Computed values

Task: estimate the r²SCAN result for SrHfPtAu₂ in Pmma.
Answer: density 12.95 g/cm3, decomposition energy (negative if stable) 64 meV/atom, cohesive energy (E_coh) 5.04 eV atom⁻¹ and total density of states (TDOS) at EF 0.42 per eV per atom

Task: estimate the r²SCAN result for Ba₃MgTe₄ in P6₃/mmc.
Answer: net magnetic moment μ 0.00 μ_B/atom

Q: What does r2SCAN+rVV10 give for IrWSe₅ in P1̄?
A: The decomposition energy (negative if stable) is 67 meV/atom and the total density of states (TDOS) at EF is 0.20 per eV per atom.

Task: estimate the r²SCAN result for Y₂Si₅ in P4/mmm.
Answer: volume 19.9 Å3/atom

Task: estimate the r2SCAN+U result for VOF in P21/c.
Answer: maximum on-site magnetic moment 1.56 μB, μ_0M_s 0.00 T and E(lowest non-FM order) − E(FM) -11.4 meV per magnetic atom

Task: estimate the r²SCAN result for Mn2Au3Si in P4/nmm.
Answer: density 12.54 g/cm3, decomposition energy (negative if stable) 91 meV/atom, cohesive energy (E_coh) 3.76 eV atom⁻¹ and total density of states (TDOS) at EF 0.35 per eV per atom

Task: estimate the r2SCAN+rVV10 result for BiAlRuTe5 in Cm.
Answer: density 6.53 g/cm3, decomposition energy (negative if stable) 168 meV/atom and cohesive energy (E_coh) 3.42 eV atom⁻¹

Q: What does r²SCAN give for SrZr₂VN₅ in Imm2?
A: The ΔHf is -1.45 eV atom⁻¹.